formula, space group, system, method, remark, a-axis lattice thermal conductivity of a single 100 nm grain [W/(m·K)], κL along b in a single 100 nm grain [W/(m·K)], lattice thermal conductivity along the c axis within a single 100 nm grain [W/(m·K)]
SrV2O(PO4)2, Pnma, at 300 K, r2SCAN+U, -, 1.5, 1.7, 1.2
Rb₃BS₃, No. 14, absolute temperature 300 K, r2SCAN+rVV10, -, 0.35, 0.56, 0.44
monoclinic Lu2O3, C2/m, at 300 K, DFT (r2SCAN), -, 2.9, 4.5, 3.0
MgIn₂SnO₆, No. 146, absolute temperature 600 K, DFT (r2SCAN), -, 3.3, 3.3, 3.2
BeZnSi2P4, I-4, at 600 K, DFT (r2SCAN), -, 7.5, 7.5, 6.2
MoSeS (molybdenum sulfide selenide), No. 187, absolute temperature 600 K, r2SCAN+rVV10, -, 20, 20, 0.34
Sr(VO)₂(PO₄)₂, No. 43, absolute temperature 300 K, r2SCAN+U, -, 2.9, 2.4, 3.9
KBPO₄F, No. 9, absolute temperature 600 K, DFT (r2SCAN), -, 2.4, 2.3, 0.62
SiTe, Cmc21, at 300 K, r2SCAN+rVV10, -, 7.9, 0.73, 11
La₂Ta₃O₈S₂, No. 58, absolute temperature 600 K, DFT (r2SCAN), -, 1.9, 1.4, 3.0
W2Te3Se, Pm, at 300 K, r2SCAN+rVV10, "metallic, and in good metals electrons carry most of the heat; the lattice part leaves out scattering by electrons, so may be too high", 7.9, 5.7, 0.35
Cu₂MgSiSe₄, No. 121, absolute temperature 600 K, DFT (r2SCAN), -, 1.4, 1.4, 1.1
AgCrSnS4, Imma, at 600 K, DFT (r2SCAN), -, 1.4, 1.4, 1.1
MnCrO₃, No. 2, absolute temperature 600 K, r2SCAN+U, -, 7.5, 7.2, 8.4
Cs₂P₂S₆, No. 71, absolute temperature 300 K, r2SCAN+rVV10, -, 0.94, 0.42, 0.62
YCoTeO₆, No. 163, absolute temperature 300 K, r2SCAN+U, -, 9.4, 9.4, 6.5
Tl6TeO12, R-3, at 300 K, DFT (r2SCAN), -, 2.0, 2.0, 1.9
Ba₅Sm₈Mn₄O₂₁, No. 87, absolute temperature 600 K, r2SCAN+U, -, 1.1, 1.1, 1.5
Rh2O3(III)-type indium oxide, -, absolute temperature 300 K, DFT (r2SCAN), -, 6.0, 5.4, 4.6
Y4CoCr3O12, P-1, at 600 K, r2SCAN+U, -, 3.5, 3.6, 3.7
CuTa₂O₆ (copper(II) tantalate), No. 2, absolute temperature 300 K, DFT (r2SCAN), -, 8.2, 6.6, 6.0
MgZn₂TeO₆, No. 15, absolute temperature 300 K, DFT (r2SCAN), -, 3.0, 2.9, 2.3
InAlWO₆, No. 163, absolute temperature 300 K, DFT (r2SCAN), -, 5.5, 5.5, 5.0
Ag2ZnSiS4, Pmn21, at 300 K, DFT (r2SCAN), -, 0.94, 0.51, 0.70
Cu₂BeGeS₄, No. 121, absolute temperature 300 K, DFT (r2SCAN), -, 4.6, 4.6, 3.2
PbNiF₆, No. 148, absolute temperature 300 K, r2SCAN+U, -, 3.4, 3.4, 4.7
HfTiSi₂O₈, No. 119, absolute temperature 600 K, DFT (r2SCAN), -, 4.3, 4.3, 4.2
KMgP, No. 129, absolute temperature 600 K, DFT (r2SCAN), -, 2.4, 2.4, 0.86
AgGeTeO₆, No. 15, absolute temperature 300 K, DFT (r2SCAN), -, 7.8, 7.9, 2.8
thiogallate-type cadmium thioaluminate, -, absolute temperature 600 K, DFT (r2SCAN), -, 1.8, 1.8, 1.8
Al₅P₃S₃, No. 25, absolute temperature 600 K, DFT (r2SCAN), -, 11, 3.8, 5.8
Na₂PtC₂, No. 164, absolute temperature 600 K, DFT (r2SCAN), -, 0.81, 0.81, 9.0